LDA on r2SCAN+rVV10 geometries gives the (11-20) 180° domain wall in wurtzite ZnO (the armchair inversion boundary, at -3% biaxial strain across the polar axis) (remark: not checked against measurements) a γ_DW of 263.8 mJ/m² and a ΔE‡ for a one-step displacement of the whole domain wall, per wall area of 216.5 mJ/m². r2SCAN+rVV10 gives the (010) 180° domain wall in orthorhombic Pca21 Hf0.964Si0.036O2 (with the tetragonal pattern reversed and the polar layers in register, which is locally Pbca, one random arrangement of 168 sites) (remark: not checked against measurements; a lower form on the path isn't counted) a γ_DW of -18 mJ/m². r2SCAN on r2SCAN+rVV10 geometries predicts that the 180° domain wall on (11-20) in wurtzite Ga0.817Sc0.183N (the armchair inversion boundary, one random arrangement of 240 sites) (remark: not checked against measurements) has a γ_DW of 300 mJ/m² and a mean ΔE_DW,mig (flat wall, single step) of 252 mJ/m². LDA on r2SCAN+rVV10 geometries gives the 180° domain wall on (10-10) in wurtzite Al0.667Mg0.167Si0.167N (the zigzag inversion boundary IDB*, one random arrangement of 216 sites) (remark: not checked against measurements) a γ_DW of 230 mJ/m² and a mean ΔE_DW,mig (flat wall, single step) of 571 mJ/m². r2SCAN on r2SCAN+rVV10 geometries gives the 180° domain wall on the (100) plane in tetragonal PbTi0.750Zr0.250O3 (one random arrangement of 180 sites) (remark: not checked against measurements) a γ_DW of 168 mJ/m² and a mean ΔE_DW,mig (flat wall, single step) of 64 mJ/m². DFT-r2SCAN predicts that the (10-10) 180° domain wall in wurtzite BeO (the zigzag inversion boundary IDB*, at +2% biaxial strain across the polar axis) (remark: not checked against measurements) has a γ_DW of 198.3 mJ/m², a ΔE‡ for a one-step displacement of the whole domain wall, per wall area of 457.4 mJ/m² and a ΔP (across the wall) of 237.2 μC cm⁻². LDA on r2SCAN+rVV10 geometries gives the (100) 180° domain wall in orthorhombic Pca21 Zr0.75Hf0.25O2 (with the tetragonal pattern kept and the polar layers shifted by half a cell, cations ordered with one Hf in each 12-atom cell) (remark: not checked against measurements; the cell's two walls may interact) a γ_DW of 446.4 mJ/m² and a coherent domain-wall motion barrier per step, with O kept in its cation tetrahedron of 21.4 mJ/m². DFT-PBEsol gives the (11-20) 180° domain wall in wurtzite GaN (the armchair inversion boundary, at +2% biaxial strain across the polar axis) (remark: not checked against measurements) a γ_DW of 326.6 mJ/m², a ΔE‡ for a one-step displacement of the whole domain wall, per wall area of 262.1 mJ/m² and a ΔP (across the wall) of 253.0 μC cm⁻². DFT-PBEsol predicts that the (010) 180° domain wall in orthorhombic Pca21 ZrO2 (with the tetragonal pattern reversed and the polar layers shifted by half a cell, strained across the polar axis by 0% along a and +3% along b) (remark: not checked against measurements; the cell's two walls differ) has a γ_DW of 304.6 mJ/m² and a coherent domain-wall motion barrier per step, with O kept in its cation tetrahedron of 237.8 mJ/m². r2SCAN+rVV10 gives the (10-10) 180° domain wall in wurtzite CdS (the zigzag inversion boundary IDB*) (remark: not checked against measurements) a γ_DW of 118.4 mJ/m², a ΔE‡ for a one-step displacement of the whole domain wall, per wall area of 176.4 mJ/m², a threshold field for barrier-free displacement of the whole domain wall at 0 K of 19 MV/cm and a ΔP (across the wall) of 105.7 μC cm⁻². LDA on r2SCAN+rVV10 geometries predicts that the 180° domain wall on (010) in polar orthorhombic (Pca21) Hf0.750Zr0.250O2 (with the tetragonal pattern kept and the polar layers in register, one random arrangement of 216 sites) (remark: not checked against measurements) has a γ_DW of 423 mJ/m² and a mean barrier for the wall to move one step, held flat (with oxygen staying in its cation tetrahedron) of 47 mJ/m². PBEsol on r2SCAN+rVV10 geometries gives the 180° domain wall on (11-20) in R3c LiNb0.500Ta0.500O3 (the Y wall, one random arrangement of 220 sites) (remark: not checked against measurements) a γ_DW of 103 mJ/m² and a mean ΔE_DW,mig (flat wall, single step) of 25 mJ/m². r2SCAN+rVV10 predicts that the (100) 180° domain wall in orthorhombic Pca21 HfO2 (with the tetragonal pattern kept and the polar layers in register, strained across the polar axis by -1.5% along a and 0% along b) (remark: not checked against measurements) has a γ_DW of 273.5 mJ/m², a coherent domain-wall motion barrier per step, with O kept in its cation tetrahedron of 98.3 mJ/m², an electric field at which the rigid-wall migration barrier vanishes at 0 K, with oxygen staying inside its cation tetrahedron of 12 MV/cm, a polarisation change across the wall, with oxygen remaining in its cation tetrahedron of 112.6 μC cm⁻² and an expansion normal to the domain wall of 2 pm. DFT-PBEsol gives the (110) 180° domain wall in orthorhombic Pca21 Hf0.5Zr0.5O2 (with the tetragonal pattern reversed and the polar layers in register, cations ordered in planes that alternate along a) (remark: not checked against measurements) a γ_DW of 145.5 mJ/m², an energy barrier for rigid translation of the entire wall by one step, O crossing the cation plane of 64.2 mJ/m² and a wall polarization change ΔP, with oxygen crossing the cation layer of 133.9 μC cm⁻². PBEsol on r2SCAN+rVV10 geometries predicts that the (11-20) 180° domain wall in wurtzite Al0.750Gd0.250N (the armchair inversion boundary, one random arrangement of 240 sites) (remark: not checked against measurements) has a γ_DW of 223 mJ/m² and a mean ΔE_DW,mig (flat wall, single step) of 167 mJ/m². HSE06 on r2SCAN+rVV10 geometries predicts that the (11-20) 180° domain wall in wurtzite ZnSe (the armchair inversion boundary, at +3% biaxial strain across the polar axis) (remark: not checked against measurements) has a γ_DW of 109.2 mJ/m² and a ΔE‡ for a one-step displacement of the whole domain wall, per wall area of 104.7 mJ/m². DFT-r2SCAN predicts that R3c-LiTaO3, 180° wall on (11-20) (the Y wall, at -2% biaxial strain across the polar axis) (remark: not checked against measurements) has a γ_DW of 93.2 mJ/m², a ΔE‡ for a one-step displacement of the whole domain wall, per wall area of 37.6 mJ/m² and a ΔP (across the wall) of 131.5 μC cm⁻². PBEsol on r2SCAN+rVV10 geometries predicts that the (10-10) 180° domain wall in wurtzite Al0.917Y0.083N (the zigzag inversion boundary IDB*, one random arrangement of 216 sites) (remark: not checked against measurements) has a γ_DW of 180 mJ/m² and a mean ΔE_DW,mig (flat wall, single step) of 481 mJ/m². LDA on r2SCAN+rVV10 geometries gives the 180° domain wall on (21-30) in wurtzite Al0.704Sc0.296N (an IDB* with a kink every 2½ cells, whose step moves those kinks, one random arrangement of 216 sites) (remark: not checked against measurements) a γ_DW of 221 mJ/m². r2SCAN+rVV10 gives the 180° domain wall on (11-20) in wurtzite Al0.667Sc0.167Y0.167N (the armchair inversion boundary, one random arrangement of 240 sites) (remark: not checked against measurements) a γ_DW of 195 mJ/m² and a mean ΔE_DW,mig (flat wall, single step) of 138 mJ/m². r2SCAN+rVV10 gives the 180° domain wall on (10-10) in wurtzite GaP (the zigzag inversion boundary IDB*, at +3% biaxial strain across the polar axis) (remark: not checked against measurements) a γ_DW of 210.9 mJ/m², a ΔE‡ for a one-step displacement of the whole domain wall, per wall area of 463.7 mJ/m², a threshold field for barrier-free displacement of the whole domain wall at 0 K of 30 MV/cm and a ΔP (across the wall) of 179.7 μC cm⁻². LDA on r2SCAN+rVV10 geometries predicts that the (10-10) 180° domain wall in wurtzite Al0.926Y0.037B0.037N (the zigzag inversion boundary IDB*, one random arrangement of 216 sites) (remark: not checked against measurements) has a γ_DW of 241 mJ/m² and a mean ΔE_DW,mig (flat wall, single step) of 507 mJ/m². r2SCAN+rVV10 predicts that the (10-10) 180° domain wall in wurtzite ZnS (the zigzag inversion boundary IDB*, at +4% biaxial strain across the polar axis) (remark: not checked against measurements) has a γ_DW of 120 mJ/m², a ΔE‡ for a one-step displacement of the whole domain wall, per wall area of 191.1 mJ/m², a threshold field for barrier-free displacement of the whole domain wall at 0 K of 20 MV/cm and a ΔP (across the wall) of 116.5 μC cm⁻². r2SCAN on r2SCAN+rVV10 geometries gives the (11-20) 180° domain wall in wurtzite Al0.417Ga0.583N (the armchair inversion boundary, one random arrangement of 240 sites) (remark: not checked against measurements) a γ_DW of 344 mJ/m² and a mean ΔE_DW,mig (flat wall, single step) of 333 mJ/m².